Simulation summary

Task: estimate the LDA result for a neutral vacant gallium site (Va_Ga) (site 3 of 4) in ordered GaAs0.25Sb0.75 in R3m (32-atom supercell, referenced to the pure elements) (remark: doubtful: it includes the strain energy of another functional's geometry).
Answer: formation energy 2.0 eV

Q: What does PET-OMat-S (machine-learned potential) give for neutral antisite sulfur on the tin sublattice (S_Sn) (site 1 of 2) in SnSSe in R3m (24-atom supercell, referenced to the pure elements)?
A: The formation energy is 2.6 eV.

Q: What does PBE give for neutral antisite aluminum on the gallium sublattice (Al_Ga) in ordered Al0.5InGa0.5O3 in P-6m2 (40-atom supercell, referenced to the pure elements)?
A: The formation energy is -2.8 eV.

Task: estimate the PBE result for neutral antisite gallium on the aluminum sublattice (Ga_Al) in AlGaO3 in R3c (40-atom supercell, referenced to the pure elements) (remark: doubtful: it includes the strain energy of another functional's geometry).
Answer: formation energy 3.3 eV

Task: estimate the SevenNet-0+D3(BJ) (machine-learned potential) result for a neutral vacant sulfur site (Va_S) in molybdenite (molybdenum disulfide) in P6_3/mmc (+1.5% biaxial (0001) strain, 24-atom supercell, S-rich conditions).
Answer: formation energy 3.2 eV

Q: What does PBEsol give for a neutral vacant bromine site (Va_Br) in a sheet of TiPBr (36-atom supercell, referenced to the pure elements)?
A: The formation energy is 2.7 eV.

Q: What does PET-OMat-S (machine-learned potential) give for neutral antisite phosphorus on the arsenic sublattice (P_As) in ordered In0.5Ga0.5P0.5As0.5 in C222 (biaxial ε∥ = -2.4%, (110) plane in the ordered lattice's basis, cell size 32 atoms, μi at pure-element values)?
A: The formation energy is -0.1 eV.

Task: estimate the PBE result for a neutral vacant aluminum site (Va_Al) in ordered AlSb0.75P0.25 in P-43m (32-atom supercell, referenced to the pure elements) (remark: doubtful: it includes the strain energy of another functional's geometry).
Answer: formation energy 2.1 eV

Q: What does SevenNet-l3i5+D3(BJ) (machine-learned potential) give for a neutral vacant indium site (Va_In) (site 4 of 4) in In4Ga2P3As3 in P1 (24-atom supercell, referenced to the pure elements)?
A: The formation energy is 2.3 eV.

Q: What does LDA give for neutral antisite silicon on the germanium sublattice (Si_Ge) in ordered Ge1.5Si1.5N4 in P-6 (28-atom supercell, referenced to the pure elements) (remark: doubtful: it includes the strain energy of another functional's geometry)?
A: The formation energy is -2.1 eV.

Q: What does PBEsol give for a neutral Ti vacancy in TiSiN2O in Cc (40-atom cell, from the pure elements)?
A: The formation energy is 13.1 eV.

Q: What does SevenNet-0 (machine-learned potential) give for a neutral vacant arsenic site (Va_As) in ordered GaAs0.75P0.25 in P-43m (32-atom supercell, referenced to the pure elements)?
A: The formation energy is 2.5 eV.